Computed values

When the lanthanum hafnium niobium oxide LaHf2NbO8 in I-4 is calculated with MACE-MPA-0 (machine-learned potential) (remark: without LO-TO splitting), the highest phonon wavenumber at q = 0 (without LO–TO splitting) is 779 cm⁻¹.

When L10 CoPd is calculated with PET-OMat-S (machine-learned potential) (remark: without LO-TO splitting), the highest phonon wavenumber at q = 0 (without LO–TO splitting) is 212 cm⁻¹.

When LaCu2SiAs in I4mm is calculated with DFT-PBEsol, the average volume per atom is 17.1 A^3/atom.

When NaAl2S3I in Cm is calculated with DFT-PBEsol (remark: without LO-TO splitting), the highest phonon wavenumber at q = 0 (without LO–TO splitting) is 478 cm⁻¹.

When B2 rhodium aluminide (+2% isotropic strain within the (111) plane) is calculated with PBEsol+DMFT, the calculated electronic band gap is 0.00 eV.

When the magnesium lead selenide Mg3PbSe4 in I-42m is calculated with r2SCAN+D3(BJ), the calculated electronic band gap is 1.85 eV.

We ran DFT (r2SCAN) on ordered Hf0.75Zr0.25 in Pmm2 (at the lattice parameters of Sc3Zr) and found that its average nearest-neighbor distance is 3.196 Å and its average of the 12 shortest interatomic distances from the Hf site is 3.251 Å.

We ran PET-OMat-S+D3(BJ) (machine-learned potential) on BaSe3 in P-421m and found that its enthalpy of formation is -1.07 eV atom⁻¹.